calcium titanium nitride (Ca4TiN4) in #2, titanium vacancy | r2SCAN with HSE06 band edges | ZPL (e⁻ capture at q = +2) 1.44 eV | reorganization energy for electron capture by the q = +2 defect 0.49 eV | mean phonon energy Eph for capture of an electron by the +2 charge state 43 meV | S (Huang–Rhys, lower bound) for e⁻ capture at q = +2 11.5 | configuration-coordinate crossing-point barrier for electron capture by the +2 charge state 0.45 eV | free-to-bound emission peak (radiative electron capture, initial q = +2) 0.95 eV
HgBeS2 in I-42d, S vacancy | r2SCAN with HSE06 band edges (remark: further charges may be stable) | no-phonon line energy for hole trapping by the defect in charge state +1 1.46 eV | Franck–Condon shift for hole capture at charge +1 1.35 eV | mean phonon energy of the q → q + 1 hole-capture transition with q = +1 10 meV | lower-bound Huang-Rhys factor for capture of a hole by the defect with charge +1 138.8 | classical barrier for nonradiative hole capture in charge state +1 0.00 eV
CuGePS in #160, (10-11) surface, top layer Cu, then P and, on the other side, top layer S, then Ge | r2SCAN | mean E_surf 0.93 J m⁻² | mean tensile surface stress averaged over in-plane directions 0.4 N/m
bismuth copper oxide (BiCuO2) in #11, native bismuth interstitial, in the growth that favours it most | r2SCAN+rVV10 with HSE06 band edges (remark: further charges may be stable) | energy of formation for net charge +3 with the electron chemical potential at the VBM 0.13 eV | energy of formation for net charge +1 with the electron chemical potential at the VBM 1.69 eV | energy of formation for net charge 0 with the electron chemical potential at the VBM 3.19 eV | energy of formation for net charge -1 with the electron chemical potential at the VBM 4.65 eV
pretulite (ScPO4), oxygen-site carbon, in the growth that favours it most | r2SCAN with HSE06 band edges (remark: further charges may be stable) | midgap formation energy 4.64 eV
quartz (SiO2) in #154, pair made of oxygen-site carbon and a sodium interstitial | r2SCAN (remark: C_O–Na_i(+3) may not be converged; C_O–Na_i(+2) may not be converged; the host may rearrange around C_O–Na_i(+3)) | (2+/3+) CTL above the VBM -0.03 eV
Th2O(PO4)2 in #64, thorium-site gadolinium | r2SCAN with HSE06 band edges | ZPL (e⁻ capture at q = 0) 5.46 eV | reorganization energy for electron capture by the q = 0 defect 1.70 eV | mean phonon energy Eph for capture of an electron by the 0 charge state 50 meV | S (Huang–Rhys, lower bound) for e⁻ capture at q = 0 33.6 | configuration-coordinate crossing-point barrier for electron capture by the 0 charge state 2.08 eV | free-to-bound emission peak (radiative electron capture, initial q = 0) 3.76 eV
zirconium silicide (ZrSi2) in #63, isolated In solute atom | r2SCAN (remark: it replaces Si; with a chemical potential of -0.01 eV for the replaced atom) | impurity solution energy relative to its pure element 0.57 eV
U3Si2C2 in #139, (101) surface, top layer half a layer of U, then U and C | r2SCAN | surface energy γ 2.0 J m⁻²
ordered ZnTe0.2Se0.8 in #119, zinc-site praseodymium, site 4e at 0 0 0.4, in the growth that favours it most | r2SCAN with HSE06 band edges | energy of formation for net charge +1 with the electron chemical potential at the VBM 0.41 eV | energy of formation for net charge 0 with the electron chemical potential at the VBM 2.46 eV | energy of formation for net charge -1 with the electron chemical potential at the VBM 5.11 eV
GeSeS in #14, neutral selenium vacancy, Se-rich | r2SCAN+rVV10 | defect formation enthalpy ΔHf 1.9 eV
Li5TaO5 in C2/m, (001) surface, ending in half a plane of Li over Li and O, from the bulk band edges | HSE06 | valence band maximum below the vacuum level 5.2 eV
kotoite-type Cd3(BO3)2, (011) surface, top layer O, then CdO | r2SCAN | isotropic part of the surface stress tensor (positive for tension) 0.4 N/m
SiP2O7 in #176, oxygen-site carbon, site 12i at 0.06 0.33 0.09 | r2SCAN with HSE06 band edges | (+/2+) CTL above the VBM 1.94 eV | (+/2+) CTL below the CBM 6.24 eV | (2-/-) CTL above the VBM 4.38 eV | (2-/-) CTL below the CBM 3.81 eV
niobium rhodium gallium antimonide (Nb2Rh2GaSb) in #122, (001) surface, top layer half a layer of Rh, then Nb2GaSb, from the bulk band edges | r2SCAN | valence band maximum below the vacuum level 4.4 eV
copper zirconium telluride (Cu2ZrTe3) in #12, (20-1) surface, top layer Te, then Te and Zr | r2SCAN+rVV10 | perpendicular relaxation of the outermost tellurium atoms away from the slab's central plane 0.01 Å